Calculated properties

crystal	symmetry	system	functional	remark	result
Ru2Al3	I4/mmm	Cu migration by the vacancy mechanism, on Al's site, paired with a vacancy of Al, rich limits set by the pure elements or spontaneous vacancies, ignoring other compounds	r2SCAN	this method missed its lab check; an upper bound; diffusion in real samples may be far faster	activation energy of diffusion with equilibrium vacancies, Ru-rich 2.91 eV; activation energy of diffusion with equilibrium vacancies, Al-rich 4.18 eV
OsAl	Pm-3m, cubic	vacancy-assisted Re migration, starting from Re on Os's site and a vacancy of Os, whose lowest pair has Re moved to Al's site, rich limits set by the pure elements or spontaneous vacancies, ignoring other compounds	PBEsol on r²SCAN geometries	the same calculation in r2SCAN missed its lab check; an upper bound; diffusion in real samples may be far faster	activation energy of diffusion with equilibrium vacancies, Os-rich 4.30 eV; activation energy of diffusion with equilibrium vacancies, Al-rich 3.59 eV